| Compound | Space group | System | experimental value | Method | Remark | Result |
|---|---|---|---|---|---|---|
| Ru₅Ni (101̄0) surface | No. 155 | 5.3 Å film | - | HSE | doubtful: it includes the strain energy of another functional's geometry | surface energy 3.38 J/m² |
| Mg₅Pt₆Al | No. 71 | - | - | GGA-PBEsol | - | bulk modulus 148 GPa |
| Ti₄In₂C | No. 141 | molybdenum incorporated on the titanium sublattice (13-fold site), 1 in 16 | - | r²SCAN | - | lattice constant a 4.202 Å; lattice constant c 25.66 Å; mean distance from the doped site to its nearest neighbour 2.169 Å; change in volume per atom -0.713 % |
| bismuth dioxide (001) surface | No. 15 | 14.6 Å film | - | r²SCAN | - | mean distance to the nearest neighbour 2.096 Å; distance between the film's outermost nuclei 14.14 Å; shortest distance between two atoms 2.056 Å |
| Na₂PdH₆ (111) surface | No. 225 | 4.2 Å film | - | r²SCAN-L | - | electron affinity 2.03 eV |
| WAl₅ | No. 182 | rhenium incorporated on the tungsten sublattice, 12.5% Re | - | v2-sregTM | - | density of states within about 0.4 eV of the Fermi level 0.202 states/eV per atom |
| SnGeTe₂ | No. 43 | neutral germanium vacancy defect, 32-atom cell, from the pure elements | - | GGA-PBEsol | - | formation energy 0.38 eV |
| NaLuSe₂ | No. 166 | - | - | MACE-MPA-0 (machine-learned potential) | - | volume 25.0 Å³ per atom |
| Ta₃Mo₅ | No. 123 | neutral tantalum vacancy defect (site 2 of 2), 32-atom cell, Ta-rich | - | MACE-MPA-0 (machine-learned potential) | - | formation energy 4.27 eV |
| H₃OBr | - | neutral bromine vacancy defect in a sheet, 35-atom cell | - | LDA | - | net spin moment of the cell 1 μB; largest spin moment on one atom 0.034 μB |
| CaCu₆O₈ | No. 225 | neutral hydrogen interstitial, 30-atom cell, from the pure elements | - | r²SCAN | - | formation energy -0.82 eV |
| chalcopyrite cadmium germanium arsenide | - | niobium incorporated on the cadmium sublattice, 1 in 10 | - | r²SCAN | - | substitution energy 1.49 eV |
| Ti₂NbZn (100) surface | No. 139 | 7.9 Å film | - | LDA (VWN) | - | density of states within about 0.2 eV of the Fermi level 1.375 states/eV per atom |
| Zr₃Mn₂Zn (110) surface | No. 123 | 6.8 Å film | - | SevenNet-l3i5 (machine-learned potential) | - | surface energy 1.33 J/m² |
| Li2SrAg2P2 | R-3m | (10-11) surface, 3.7 Å film | - | GGA-PBEsol | - | surface energy 1.16 J/m² |
| Ga₂AlP₂As | No. 69 | - | - | HSE | - | calculated band gap 0.00 eV |
| InGa₆AlN₈ | No. 156 | neutral nitrogen vacancy defect (site 3 of 8), 48-atom cell, from the pure elements | - | r²SCAN | - | formation energy 4.10 eV |
| B5N3P2 | R3m | neutral P-on-N antisite (site 1 of 3), 40-atom cell | - | GW (G0W0@HSE06) | - | calculated widest gap near the Fermi level 1.085 eV; calculated gap between filled and empty levels 1.085 eV |
| Ti2Pt9Ge | P4/mmm | neutral Ti vacancy, 24-atom cell | - | MGGAC | - | density of states within about 0.4 eV of the Fermi level 0.534 states/eV per atom |
| Ga₃Se₂S | No. 156 | arsenic incorporated on the selenium sublattice (site 4 of 4), 1 in 12 | - | r²SCAN+D3(BJ) | - | lattice constant a 3.720 Å; lattice constant c 23.34 Å; mean distance from the doped site to its 3 nearest neighbours 2.377 Å; change in volume per atom -0.827 % |
| NaAlSi (100) surface | No. 129 | 10.3 Å film | bulk NaAlSi (P4/nmm): band gap 0 eV (a metal, no gap) | r²SCAN | - | calculated band gap 0.00 eV |
| HfZrTaSe6 | Cm | - | - | HSE06+D3(BJ) | - | volume 22.3 Å³ per atom |
| Ba₂Sn₂Sb₃ | No. 2 | - | - | r²SCAN | doubtful: it relaxed to a cell whose proportions differ from the given one's by over 8% | density of states within about 0.4 eV of the Fermi level 0.216 states/eV per atom |
| YGa2AlN4 | Pmm2 | neutral Ga vacancy, 32-atom cell, from the pure elements | - | MACE-MPA-0 (machine-learned potential) | - | formation energy 5.45 eV |
| Ni₄Cu₃ (100) surface | No. 139 | 6.2 Å film | - | r²SCAN | - | net magnetic moment 0.39 μB per atom |
| Ag₄SnSiS₂Te₄ | No. 8 | - | - | r²SCAN | - | onset of strong absorption (10 per μm) 0.988 eV; reflectance at 589 nm 27.46 %; refractive index at 589 nm 3.092; extinction coefficient at 589 nm 0.554; refractive index at 193 nm 1.714; extinction coefficient at 193 nm 1.774 |
| AgCuS₆ | No. 2 | neutral sulfur vacancy defect (next to 2 Cu and 1 S), 32-atom cell, from the pure elements | - | rVV10 | - | formation energy 0.65 eV |
| Ca₂IrCuN | No. 123 | neutral calcium vacancy defect, 30-atom cell | - | r²SCAN | - | largest shift of a host atom 1.196 Å |
| Sr₂CaPt₄Ga₃ | No. 21 | - | - | BEEF-vdW | - | density of states within about 0.4 eV of the Fermi level 0.482 states/eV per atom |
| mitrofanovite Pt₃Te₄ | No. 166 | yttrium incorporated on the platinum sublattice (next to 6 Te), 1 in 21 | - | HSE12s | - | density of states within about 0.4 eV of the Fermi level 0.308 states/eV per atom |
| Mg4ZnHg3F8 | R-3m | - | - | r²SCAN+SOC | doubtful: it includes the strain energy of another functional's geometry | energy of mixing from MgHgF2 and MgZnF2 in the R-3m structure -1.764 meV/atom |
| Ag₂SnSe₃ (010) surface | No. 43 | 6.4 Å film | - | r²SCAN | doubtful: it includes the strain energy of another functional's geometry | surface energy 0.34 J/m² |